Calculated properties

## RuW₂MoC₄ (Pmm2)
SevenNet-0 (machine-learned potential) results
enthalpy of formation: 0.1 eV/atom